First-principles data

We ran r²SCAN on skutterudite Os4CeAs12 and found that its logarithmic volume derivative of the magnetic moment is 1.67 and its B is 145 GPa.